DFT results

Task: estimate the r2SCAN ΔSCF on r2SCAN+rVV10 geometries result for a surface Mo atom (bonded to 2 O and 10 Mo, and to Cl of the adsorbate; 1.1 Å below the adsorbate-free surface's top heavy atom; one of 2 alike) beside reacted Cl2 (split into 2 × Cl (on Mo)) on Mo(110), with half a layer of O in threefold hollows (2×1) (coverage 0.89 per nm²) (remark: other products may be lower).
Answer: Mo 3d5/2 core-level binding energy (CLBE, Fermi-level reference, aligned to one measured peak) 228.34 eV, Mo 3d5/2 binding energy shift relative to the substrate peak 0.45 eV, initial-state term of ΔEB(Mo 3d5/2) relative to the substrate line 0.56 eV and final-state term of ΔEB(Mo 3d5/2) relative to the substrate peak -0.11 eV